Calculated properties

Q: What does HSE06 give for V(Ru)× in La2Ru2GeSi (space group P4mm, tetragonal) (24-atom cell)?
A: The density of states within about 0.4 eV of the Fermi level is 0.583 states/eV per atom.

Task: estimate the HSE06 result for Pb(Ag) in hexagonal close-packed silver (1 in 36).
Answer: density of states within about 0.4 eV of the Fermi level 0.222 states/eV per atom

Task: estimate the r2SCAN+rVV10+SOC result for Hf(Zr) in Zr2Ni2GeSb (space group Fdd2, orthorhombic) (1 in 8) (remark: doubtful: it includes the strain energy of another functional's geometry).
Answer: substitution energy 0.3 eV

Task: estimate the MACE-MPA-0 (machine-learned potential) result for CsBaIrH6(110) (space group F-43m, cubic) (11.7 Å film).
Answer: surface energy 0.2 J/m2

Task: estimate the HSE06 result for Sn(Ga) in CaMgGa2 (space group P4/mmm, tetragonal) (1 in 16).
Answer: density of states within about 0.4 eV of the Fermi level 0.298 states/eV per atom

Task: estimate the HISS+SOC result for TaNb2(001) (space group I4/mmm, tetragonal) (14.8 Å film).
Answer: density of states within about 0.2 eV of the Fermi level 0.819 states/eV per atom

Task: estimate the MS0 result for ScPt2Si2 (space group P4/nmm, tetragonal) (remark: doubtful: it includes the strain energy of another functional's geometry).
Answer: energy of formation -1.0 eV/atom

Q: What does r2SCAN give for Sr3NbTi2O9 (space group P-3m1)?
A: The density of states within about 0.4 eV of the Fermi level is 0.194 states/eV per atom.

Task: estimate the PBEsol result for Hf6NO (space group R-3, rhombohedral).
Answer: bulk modulus 159 GPa

Task: estimate the PBEsol result for V(Se)× (next to 2 Pd and 1 Sn) in Pd2SnTe3Se3 (space group Cm, monoclinic) (27-atom cell).
Answer: density of states within about 0.4 eV of the Fermi level 0.473 states/eV per atom

Q: What does M08-SO give for GaIn3P3As (space group Pm, monoclinic)?
A: The theoretical band gap is 2.5 eV.

Q: What does HSE06 give for HfCuSiAs(100) (space group P4/nmm, tetragonal) (3.6 Å film) (remark: doubtful: it includes the strain energy of another functional's geometry)?
A: The surface energy is 1.5 J/m2.